Task: estimate the r2SCAN meta-GGA result for AlCu3Ti (R-3m, no. 166).
Answer: mean surface energy of the equilibrium shape 1.638 J/m², flatness of the equilibrium shape 1.14, elongation of the equilibrium shape 1, sphericity of the equilibrium shape 0.95 and formation energy of a 5 nm particle 0.012 eV per atom